According to r2SCAN, Ti2CoGa (P4/mmm) has an elastic constant (C11) of 206 GPa, an elastic constant (C12) of 97.4 GPa, an elastic constant (C13) of 125 GPa, an elastic constant (C33) of 190 GPa, an elastic constant (C44) of 101 GPa and an elastic constant (C66) of 102 GPa.
At the r2SCAN level, Mg4Pd3In (P4/mmm) shows an elastic constant (C11) of 139 GPa, an elastic constant (C12) of 44.3 GPa, an elastic constant (C13) of 78.8 GPa, an elastic constant (C33) of 87.8 GPa, an elastic constant (C44) of 61.1 GPa and an elastic constant (C66) of 25.0 GPa.